Calculated properties

compound	space group	system	functional	remark	result
(0001)-oriented AgLaTeS surface	R-3m	top layer Ag, then Te, from the bulk band edges	r2SCAN+rVV10	-	VBM depth below vacuum 5.45 eV
(110)-oriented L21 GaNbCo2 surface	-	top layer GaNbCo2, then GaNbCo2	r²SCAN	-	displacement of surface cobalt atoms away from the middle of the slab -0.12 Å; displacement of surface niobium atoms away from the middle of the slab 0.00 Å; displacement of surface gallium atoms away from the middle of the slab 0.06 Å
wurtzite gallium mononitride	-	Mg_Ga–V_Ga complex	HSE	Mg_Ga–v_Ga(-4) may not be converged; Mg_Ga–v_Ga can rearrange into a lower defect	complex binding energy (Mg_Ga′ + V_Ga′′′ → (Mg_Ga-V_Ga)′′′′, energy released on pairing) -1.44 eV
SnPd12Sc3	P4/mmm	neutral V_Sn center, tin chemical potential at its upper limit	r²SCAN	-	formation energy 3.22 eV
α-quartz silicon(IV) oxide	-	diffusion of interstitial Au, singly negative	r²SCAN	this method missed its lab check	migration energy along the [0 0 1] direction 0.38 eV
Ca3Cu2O4Cl2	I4/mmm	(001) surface, ending in Cl over Ca	r²SCAN	-	displacement of surface chlorine atoms away from the middle of the slab 0.05 Å
(11-21)-oriented Pt2LaB surface	P6222	top layer B, then B and Pt	r²SCAN	-	E_vac − EF 3.58 eV
Mg2SrAs2	P-3m1	As_i center, under the most favorable growth conditions for the defect	r2SCAN+rVV10 with HSE06 band edges	further charges may be stable	defect formation energy at the valence band maximum (q = +3) 1.26 eV; defect formation energy at the valence band maximum (q = +2) 1.48 eV; defect formation energy at the valence band maximum (q = +1) 1.89 eV; defect formation energy at the valence band maximum (q = 0) 2.84 eV; defect formation energy at the valence band maximum (q = -1) 3.94 eV; defect formation energy at the valence band maximum (q = -2) 6.15 eV
Ag2CO3	P21/m	O vacancy, site 4f at 0.29 0.63 0.41, in equilibrium with the phases into which the crystal would decompose	r2SCAN with HSE06 band edges	further charges may be stable	formation energy (EF = Eg/2) 2.32 eV
Y6MnSi2S14	P3	(10-10) surface, ending in half a plane of Mn over S, from the bulk band edges	r²SCAN	-	VBM depth below vacuum 4.83 eV
Al4SiC4	P63mc	Al on Si's site	r2SCAN with HSE06 band edges	-	charge-state transition level (0/-1) referenced to the VBM 0.10 eV; charge-state transition level (0/-1) under the CBM 1.84 eV
(001)-oriented Cs3LaN18 surface	P-1	top layer N, then N and CsN, from the bulk band edges	HSE	-	E_vac − E_CBM 0.70 eV
full-Heusler Ni2HfSn	Fm-3m	(111) surface, ending in Hf over Ni	r²SCAN	-	E_vac − EF 3.14 eV
Cd2MgSe2S	Cmc21	N_Se center	DD-RSH-CAM	further charges may be stable	charge-state transition level (0/-1) referenced to the VBM 1.11 eV; charge-state transition level (0/-1) under the CBM 2.02 eV
Al3DyCl12	P3112	O_Cl center, 6c site (0.28, 0.13, 0.38)	r2SCAN+rVV10 with HSE06 band edges	4f levels left out	charge-state transition level (+1/0) referenced to the VBM 0.47 eV; charge-state transition level (+1/0) under the CBM 5.23 eV; charge-state transition level (0/-1) referenced to the VBM 1.24 eV; charge-state transition level (0/-1) under the CBM 4.47 eV
(001)-oriented FeNa2KO3 surface	Pnma	top layer 2 Na, then O	r2SCAN+U	-	Fe magnetic moment (topmost sites, within atomic spheres) 3.68 Bohr magnetons